First-principles data

According to r²SCAN, LiTaO3 in Pnma has an electron effective mass along the b axis of 0.82 mₑ, an electron effective mass along [001] of 1.3 mₑ and an electron effective mass along the a axis of 1.4 mₑ.
At the r²SCAN+rVV10 level, Cu2HfBr6 in R-3 shows an in-plane (ab) electron effective mass of 0.86 mₑ and an electron effective mass along [001] of 1.2 mₑ.
At the r²SCAN+rVV10 level, Tl₂TbDyS₄ in P2/m, monoclinic shows an electron effective mass perpendicular to the ab plane of 0.77 mₑ, an electron effective mass along the a axis of 1.3 mₑ and an electron effective mass along the b axis of 1.3 mₑ.
At the r²SCAN+U level, FeTiF₆ in Immm, orthorhombic shows an electron effective mass along the b axis of 6.0 mₑ and an electron effective mass along the a axis of 35 mₑ.
According to r²SCAN+rVV10, Rb4Na2BiSb in P-6m2 has an in-plane (ab) electron effective mass of 0.13 mₑ and an electron effective mass along [001] of 0.17 mₑ.
According to r²SCAN+rVV10, Na₃BiNp₂Se₆ in C2/m, monoclinic has an electron effective mass at 17° from the normal to the bc plane of 1.1 mₑ, an electron effective mass along the b axis of 1.3 mₑ and a me* at 17° from c of 2.9 mₑ.
At the r²SCAN+rVV10 level, aluminum monotelluride in R3m, rhombohedral shows an in-plane (ab) electron effective mass of 0.33 mₑ and an electron effective mass along [001] of 0.51 mₑ.
According to r²SCAN+U, MnAuPaO₆ in P4₂nm, tetragonal has an in-plane (ab) electron effective mass of 1.2 mₑ and an electron effective mass along [001] of 18 mₑ.
According to r²SCAN+rVV10, Cs₂YScTe₄ in P2/m, monoclinic has an electron effective mass along the b axis of 0.49 mₑ, an electron effective mass me* at 4° from a of 0.61 mₑ and an electron m* at 4° relative to the a–b plane normal of 0.80 mₑ.
According to r²SCAN+U, Cu2NiSnO4 in P2/m has a me* at 11° from c of 0.57 mₑ, an electron effective mass along the b axis of 0.58 mₑ and an electron effective mass at 11° from the normal to the bc plane of 0.62 mₑ.
According to r²SCAN+rVV10, potassium triiodomercurate in Pna2₁, orthorhombic has an electron effective mass along [001] of 0.44 mₑ, an electron effective mass along the b axis of 0.57 mₑ and an electron effective mass along the a axis of 0.61 mₑ.
According to r²SCAN+rVV10, Li₃RaSb₂ in C2/m, monoclinic has an electron effective mass along [001] of 0.25 mₑ, an electron effective mass along the b axis of 0.53 mₑ and an effective electron mass along a* of 48 mₑ.
According to r²SCAN, AgCu₂F₈ in P2₁/c, monoclinic has an electron m* at 13° relative to the a–b plane normal of 5.1 mₑ.
According to r²SCAN+rVV10, Cs₅KH₆ in C2/m, monoclinic has an electron m* at 8° relative to the a–b plane normal of 0.46 mₑ, an electron effective mass me* at 8° from a of 0.52 mₑ and an electron effective mass along the b axis of 0.55 mₑ.
According to r²SCAN+rVV10, PaHfSe4 in C2/m has an electron effective mass along the b axis of 0.63 mₑ, an electron effective mass along [001] of 0.72 mₑ and an effective electron mass along a* of 19 mₑ.
According to r²SCAN+rVV10, RbYTe4 in P4/nbm has an in-plane (ab) electron effective mass of 0.41 mₑ and an electron effective mass along [001] of 5.8 mₑ.
According to r²SCAN+rVV10, Ba₂Zr₃S₈ in C2/m, monoclinic has an electron effective mass along the b axis of 0.54 mₑ, an electron m* at 6° relative to the a–b plane normal of 1.6 mₑ and an electron effective mass me* at 6° from a of 2.1 mₑ.
According to r²SCAN+rVV10, RbH₂I in Pmmn, orthorhombic has an electron effective mass along [001] of 0.73 mₑ, an electron effective mass along the a axis of 1.1 mₑ and an electron effective mass along the b axis of 1.6 mₑ.
At the r²SCAN level, SrRuOsO₆ in P312, trigonal shows an in-plane (ab) electron effective mass of 13 mₑ and an electron effective mass along [001] of 2.4 mₑ.
According to r²SCAN, Na₂BaPtH₈ in P3̄m1, trigonal has an in-plane (ab) electron effective mass of 0.53 mₑ and an electron effective mass along [001] of 0.45 mₑ.
According to r²SCAN+rVV10, YbAg₃Cl₆ in P1̄, triclinic has a conduction-band effective mass at 5° from [101] of 2.9 mₑ, a conduction-band effective mass at 7° from [11̄0] of 27 mₑ and a conduction-band effective mass at 9° from [011̄] of 33 mₑ.
According to r²SCAN, Na₂MgHfSe₄ in P2/m, monoclinic has an electron effective mass along the b axis of 0.22 mₑ, an effective mass of electrons in the [101] direction of 1.0 mₑ and a conduction-band effective mass at 4° from [101̄] of 48 mₑ.
According to r²SCAN, AgTeO₃ in P2₁/m, monoclinic has an effective mass of electrons in the [101̄] direction of 1.1 mₑ, a conduction-band effective mass at 15° from [101] of 1.8 mₑ and an electron effective mass along the b axis of 2.6 mₑ.
At the r²SCAN+rVV10 level, Ba₃As₂S₈ in P3̄m1, trigonal shows an in-plane (ab) electron effective mass of 0.34 mₑ and an electron effective mass along [001] of 0.73 mₑ.